{"compound": "cubic Na₆Mg₂(CO₃)₄(SO₄)", "space_group": "Fd-3", "method": "r²SCAN shifted to the HSE06 gap", "photon energy hν at the 10 per micron onset of direct absorption [eV]": 8.63, "optical absorption coefficient for vertical transitions at a wavelength of 589 nm [per μm]": 0.00, "ideal PCE at 0.5 μm absorber thickness (direct transitions only) [%]": 0.0}
{"compound": "cubic CsPaO₃", "space_group": "Pm-3m", "method": "r²SCAN shifted to the HSE06 gap with spin–orbit coupling", "photon energy hν at the 10 per micron onset of direct absorption [eV]": 5.23, "optical absorption coefficient for vertical transitions at a wavelength of 589 nm [per μm]": 0.00, "ideal PCE at 0.5 μm absorber thickness (direct transitions only) [%]": 0.0}
{"compound": "cubic Rb₄CaNp₃O₁₂", "space_group": "Im-3m", "method": "r²SCAN shifted to the HSE06 gap", "photon energy hν at the 10 per micron onset of direct absorption [eV]": 4.38, "optical absorption coefficient for vertical transitions at a wavelength of 589 nm [per μm]": 0.00, "ideal PCE at 0.5 μm absorber thickness (direct transitions only) [%]": 0.0}
{"compound": "monoclinic Re₂OF₈", "space_group": "C2/m", "method": "r²SCAN+rVV10 shifted to the HSE06 gap", "photon energy hν at the 10 per micron onset of direct absorption [eV]": 1.04, "ideal PCE at 0.5 μm absorber thickness (direct transitions only) [%]": 27.7}
{"compound": "rhombohedral TlBa₃IrO₆", "space_group": "R-3c", "method": "r²SCAN shifted to the HSE06 gap", "photon energy hν at the 10 per micron onset of direct absorption [eV]": 1.59, "ideal PCE at 0.5 μm absorber thickness (direct transitions only) [%]": 27.5}
{"compound": "cubic K₄CaMn₃F₁₂", "space_group": "Im-3m", "method": "r²SCAN+U shifted to the HSE06 gap", "photon energy hν at the 10 per micron onset of direct absorption [eV]": 7.62, "optical absorption coefficient for vertical transitions at a wavelength of 589 nm [per μm]": 0.00, "ideal PCE at 0.5 μm absorber thickness (direct transitions only) [%]": 0.0}
{"compound": "CsFe(CN)3", "space_group": "Fm-3m", "method": "r²SCAN shifted to the HSE06 gap", "photon energy hν at the 10 per micron onset of direct absorption [eV]": 6.36, "optical absorption coefficient for vertical transitions at a wavelength of 589 nm [per μm]": 0.00, "ideal PCE at 0.5 μm absorber thickness (direct transitions only) [%]": 0.0}
{"compound": "cubic Sr₂HfZrO₆", "space_group": "Fm-3m", "method": "r²SCAN shifted to the HSE06 gap", "photon energy hν at the 10 per micron onset of direct absorption [eV]": 5.97, "optical absorption coefficient for vertical transitions at a wavelength of 589 nm [per μm]": 0.00, "ideal PCE at 0.5 μm absorber thickness (direct transitions only) [%]": 0.0}